First-principles data

Mo(110) (clean surface), intact adsorbed Ta(NtBu)(NEt2)3, θ = 0.65 nm⁻²; r2SCAN on r2SCAN+rVV10 geometries; Φ_(surface+adsorbate) 3.01 eV
monoclinic gallium(III) oxide, Zr atom occupying a Ga lattice site paired with an interstitial H atom, minimum-energy configuration at every charge state; DD-r2SCAN (remark: the pair may not be bound; not checked against measurements); ε(2+/0) − E_v 4.53 eV; d(E_T − E_V)/dp, +2/0 level 2 meV/GPa; pressure coefficient of E_C − ε(+2/0) 42 meV/GPa
V_O defect in the interface region of a-HfO2 on a-In2O3, distance to interface 1 = 2.0 Å, in a-HfO2, nearest neighbors 3 × Hf, 1 × In; TASK (remark: one site in one model; shallow levels aren't counted; a lower state of another sort isn't counted; a lower structure may be missing); stable charge state q for any E_F in the a-In2O3 gap 2 e
amorphous In-Ga-Zn oxide (In:Ga:Zn = 5:1:6), Zn atom (bonded to 4 O; 3.17 Å from the defect) at interstitial H (charge -1; as H on metal; nearest metals In at 1.9 Å, In at 2.1 Å, Zn at 2.7 Å, Zn at 2.9 Å and In at 3.1 Å); HSE06 on r2SCAN geometries (remark: such values missed their lab check; a learned potential made the glass; usually not the lowest form at this charge); ⁶⁷Zn quadrupole coupling constant (C_Q) 19.3 MHz
Si0.5Ge0.5(100), with OH on each dimer's Si and H on its Ge, on alternate sides of the row, etch step (*GeH)(*Si)2Si(OH) + HF(g) → (*GeH)(*Si)2SiF + H2O(g) (HF replacing OH), at the Si that starts bonded to O at 1.66, Si at 2.35, Si at 2.36 and Ge at 2.47 Å, whose 1.66 Å bond breaks, 1.22 nm² cell; transition-state theory on rev-vdW-DF2//r2SCAN+rVV10 (remark: r2SCAN+rVV10 missed its lab check on barriers; one random arrangement of the alloy); log10 of the reaction rate per free site in s⁻¹ from the gas phase at 1 Torr and 250 °C -1.7; log10 of the reaction rate per free site in s⁻¹ from the gas phase at 1 Torr and 600 °C -0.1; log10 of the rate constant in s⁻¹ for passage from the adsorbed state through the TS at 25 °C -5.1; log10 of the rate constant in s⁻¹ for passage from the adsorbed state through the TS at 250 °C 2.2; log10 of the rate constant in s⁻¹ for passage from the adsorbed state through the TS at 600 °C 6.1
OH adsorbed on GaN(0001), with three F for every four top Ga atoms, coverage 0.95 per nm², intact; r2SCAN+rVV10 (remark: not checked against measurements; a self-trapped state could be lower; the gap nearly closes, so it's sensitive to the cell and method; the slab has an unscreened polarization field; a bond of the surface opens); adsorption energy, negative when adsorption is favourable -2.16 eV
bare (111) surface of cubic bixbyite In2O3, Cl atom (in ClH2Si; bonded to Si) of reacted SiH2Cl2 (split into ClH2Si (on O) and Cl (on In)), θ = 0.56 nm⁻²; PBEsol ΔSCF on r2SCAN+rVV10 geometries (remark: its lab check passed, but had no case like this; other products may be lower); Cl 2p3/2 core ionization energy (relative to the vacuum level of the surface with no adsorbate, calibrated using one experimental peak) 205.64 eV
the reaction MoF6* → MoF5* + F* on Mo/Si-terminated tetragonal MoSi2(110); harmonic transition-state theory on rev-vdW-DF2 (remark: this method missed its lab check on barriers; DFT didn't follow the whole path); log10 k_fwd (s⁻¹) at 200 °C 10.9; log10 k_fwd (s⁻¹) at 300 °C 11.2; log10 k_fwd (s⁻¹) at 400 °C 11.4; log₁₀(k_−1/s⁻¹), reverse step, per site with θ = 1 for each reacting adsorbate, T = 300 °C -3.8; log10 of the reactive uptake coefficient per gas-surface collision at T = 300 °C 0.0
gaseous SnCl3(NSi2H6), name: trichloro(disilylamido)tin; binary-encounter-Bethe (BEB) theory on G0W0 levels//ωB97X-D3(BJ) (remark: not checked against measurements); electron-impact ionization rate constant (Maxwellian EEDF, T_e = 2 eV) 3.9e-16 m³/s; electron-impact ionization rate constant (Maxwellian EEDF, T_e = 3 eV) 4e-15 m³/s; electron-impact ionization rate constant (Maxwellian EEDF, T_e = 5 eV) 3e-14 m³/s; electron-impact ionization rate constant (Maxwellian EEDF, T_e = 10 eV) 1.7e-13 m³/s
bare tetragonal SrTiO3(001), TiO2-ended, ordered monolayer of the sulfonic acid C8H18O3S (R-SO3H → RSO3* + H*, R = octyl, H* on a surface anion), Γ = 3.3 molecules nm⁻², 1/cell; rev-vdW-DF2 (remark: not checked against measurements); ΔE_rxn per molecule (vs uncoated surface + gas, negative if favourable) -3.28 eV; reaction energy per unit area relative to the uncoated surface and gas-phase molecules (negative = favorable) -10.8 eV/nm²
a-SiO2 terminated by OH at an areal density of 4.1 nm⁻², band of the Si-O stretch of O bonded to Ru and Si (the lower in wavenumber of 2 such; one mode per cell) at the reacting site after the step O-H* + O-Ru(EtCp)* → (O)2Ru* + EtCpH (earlier: Ru(EtCp)(dmpd) binds at O-H and loses dmpd as Hdmpd; dmpd = 2,4-dimethylpentadienyl), simulation cell of 1.5 nm²; GGA-PBEsol (remark: such values missed their lab check in r2SCAN+rVV10; one small patch, and a learned potential made the glass; the product may have lower forms); harmonic frequency 918 cm-1
bare (110) facet of GaP, etch step *Ga + *PH2 + HCl(g) → *Ga-Cl + PH3(g) (HCl turning PH2 into PH3; once the site has reacted with 2 HCl), cell area 1.25 nm²; ωB97M-V//r2SCAN+rVV10 (remark: not checked against measurements); pre-reaction adsorption energy, negative for a bound state -0.38 eV; ΔE (separated reactants → separated products) 0.62 eV; ΔE (separated reactants → separated products, best site) -0.80 eV; reaction energy before product desorption, relative to the separated reactants -0.39 eV
isolated Ni_ad on Co(0001) (biaxial tension, ε = 1.5%); r2SCAN+rVV10 (remark: not checked against measurements); surface migration energy by the hopping mechanism, easiest direction 0.054 eV
HZO (HfZrO4) (Pc, No. 7), Rh atom occupying a Hf lattice site, total spin moment of 1 μB in the -4 charge state and 0 μB in the -5 charge state, with a metastable structure in the -4 charge state; HISS (remark: it has rearranged away from the named sites; one charge is never the lowest (negative U); the host also self-traps holes; such values missed their lab check); vertical transition energy for radiative hole capture, initial charge state -5 4.26 eV
wurtzite aluminum nitride (P6_3mc, No. 186), interstitial As atom, charge 0, 1 unpaired e⁻, defect conc. 1E20/cm³; r2SCAN + T-matrix and Boltzmann transport (remark: this method missed its lab check; leaves out scattering by the defect's spin or reorientation); mean phonon-defect scattering rate τ⁻¹ at 2 THz from the force-constant perturbation V_K alone 1.0 ns⁻¹; mean phonon-defect scattering rate τ⁻¹ at 3 THz from the force-constant perturbation V_K alone 6.7 ns⁻¹; mean phonon-defect scattering rate τ⁻¹ at 4 THz from the force-constant perturbation V_K alone 38 ns⁻¹; mean phonon-defect scattering rate τ⁻¹ at 6 THz from the force-constant perturbation V_K alone 190 ns⁻¹; mean phonon-defect scattering rate τ⁻¹ at 8 THz from the force-constant perturbation V_K alone 180 ns⁻¹; mean phonon-defect scattering rate τ⁻¹ at 12 THz from the force-constant perturbation V_K alone 180 ns⁻¹
unmodified rhodium (111), ordered monolayer of the carboxylic acid C12H22O2 (R-COOH → RCOO* + ½ H2, R = undec-10-enyl); rev-vdW-DF2 (remark: not checked against measurements; a small difference, which magnifies errors); ΔE per added molecule (4.02 → 4.60 molecules/nm², ΔE < 0 favorable) -1.9 eV; ΔE per added molecule (4.60 → 5.36 molecules/nm², ΔE < 0 favorable) -1.2 eV
heterostructure of monolayer ZrS2 on polar monolayer CuGaP2Se6, cells: √3×√3 on 1×1, rotation: 30°, strained to fit: polar layer, its dipole: away from ZrS2, its contact side: without Cu; HSE06 on r2SCAN+rVV10 geometries (remark: not checked against measurements); E_VBM − E_vac,above at K in the folded supercell BZ -6.471 eV; layer 1 character of the valence-band maximum (bottom layer = 1) 99 %; layer 2 character of the valence-band maximum (bottom layer = 1) 1 %; CBM energy w.r.t. the top-side vacuum level, at M of the supercell BZ -5.102 eV; CBM weight on layer 1 from the bottom 1 %; CBM weight on layer 2 from the bottom 99 %
reaction Ni(tmeda)Cl* + AlH3Cl* → NiH(tmeda)Cl* + AlH2Cl* on Al-terminated NiAl(100), tmeda: tetramethylethylenediamine; RPBE//rev-vdW-DF2 (remark: this method puts whole depositions too far uphill); energy of reaction with all species adsorbed separately -0.08 eV
the aqueous conversion of [Fe(C4H5NO4)(H2O)3]⁺ (distorted octahedral, sextet, ligand bound by 1 amine N and 2 carboxyl O) to [Fe(C4H5NO4)(H2O)3]⁺ (octahedral, sextet, ligand bound by 1 amine N and 2 carboxyl O), ligand, in any protonation state: iminodiacetate; ωB97M-V/SMD//B3LYP-D4 with no outer waters (remark: not checked against measurements); standard free energy change ΔG° at 25 °C -0.3 kJ mol⁻¹
orthorhombic Pca2_1 Hf0.5Zr0.5O2 with Ga and Sc on 3.12% and 3.12% of the cation sites and compensating V_O on 1.56% of the O sites, unstressed, disorder represented by a single Hf15Zr15GaScO63 quasirandom cell; HSE; mean static relative permittivity at constant strain 22.9; ε_aa(0) at fixed strain, a being the long axis 19.8; strain-clamped static dielectric constant ε_bb 23.9; ε_c at fixed strain (static, polar axis) 24.9
hexagonal tantalum nitride (TaN) (P-6m2, No. 187), Ir dissolved, chemical potentials bounded by the elemental phases or spontaneous vacancy formation, competing compounds not considered; PBEsol on r2SCAN geometries (remark: the same calculation in r2SCAN missed its lab check); equilibrium E_a for N-vacancy-assisted diffusion from the ground-state site, Ta-rich 7.77 eV; activation energy for N-vacancy-mediated diffusion at equilibrium under N-rich conditions, referenced to the most stable site 15.77 eV
m-hafnia, Sn atom occupying a Hf lattice site paired with an O interstitial, charge -1, spin 1/2, about C1 symmetry, nucleus: Hf with 8 O at 2.06 to 2.32 Å, 2.1 Å from the atom with the most spin; HSE (remark: this charge is never the stable one; the isotropic part lacks core polarization); A_iso(¹⁷⁷Hf) -26.6 MHz; dipolar ¹⁷⁷Hf hyperfine coupling constant T (A∥ = a_iso + 2T) -0.59 MHz
α-quartz germania (P3_121, No. 152), Al atom occupying a Ge lattice site paired with an O-site vacancy, charge 0, spin 1/2, about C1 symmetry, nucleus: Ge with 3 O at 1.76 to 1.78 Å, with the most spin; PBEsol on HSE06 geometries (remark: the isotropic part lacks core polarization); isotropic ⁷³Ge hyperfine constant -597 MHz; ⁷³Ge dipolar hyperfine constant T (A∥ = a_iso + 2T) -19.4 MHz
GaSb (F-43m) with C on 6.25% of the Sb sites (1.1×10²¹ cm⁻³), periodic array of neutral dopants, at the undoped r2SCAN+rVV10 lattice, no spin-orbit coupling; LAK on r2SCAN geometries (remark: the same calculation in HSE06 missed its lab check); Burstein–Moss shift of the undoped host at the same hole concentration in the rigid-band approximation 0.706 eV; rigid-band optical mass of the undoped host at the same hole density 0.354 m0; unscreened intraband plasma energy ħω_p of the dopant-free host with the Fermi level rigidly shifted to the same hole density 2.07 eV